DFT results

crystal, symmetry, system, theory, result
delta-AuSn, P63/mmc, +1.2% biaxial strain in the (0001) plane, vdW-DF, "near-Fermi-level density of states (DOS, window half-width ≈ 0.2 eV) 0.389 states/eV per atom; mean Fermi velocity ⟨v_F⟩ 10.45 10⁵ m/s; elastic strain energy 1.760 meV per atom; mean biaxial stress (tension positive) 0.953 GPa"
SnNi2Sb, "R-3m, #166", -, AM05, "near-Fermi-level density of states (DOS, window half-width ≈ 0.2 eV) 0.631 states/eV per atom; mean Fermi velocity ⟨v_F⟩ 7.279 10⁵ m/s"
AlOsMn, "P4/nmm, #129", +1% uniaxial strain parallel to [100], r2SCAN, "near-Fermi-level density of states (DOS, window half-width ≈ 0.2 eV) 0.829 states/eV per atom; elastic strain energy 1.061 meV per atom; uniaxial tensile stress (negative in compression) 2.657 GPa"
Zr2InScC4, "Cmmm, #65", -, rMS-RPBEl, "near-Fermi-level density of states (DOS, window half-width ≈ 0.2 eV) 0.510 states/eV per atom"